## monoclinic GaScO3 (space group C2/m, #12)
PBE results
remark: doubtful
directional harmonic mean hole mass ⟨1/m_h*⟩⁻¹: 2.050 m_0

## tetragonal TaInSr2O6 (space group I4/m, #87)
r²SCAN results
ΔE_f: -3.0 eV atom⁻¹